With RPBE at r2SCAN's lattice, we obtain for the silicon–vacancy complex (Si(Sb)–V(Sb)) in zinc blende GaSb (charge 0, C1 symmetry) a Si–Ga separation averaged over 4 neighbours of the defect's silicon atom (64-site supercell, single-k-point sampling) of 2.423 Å.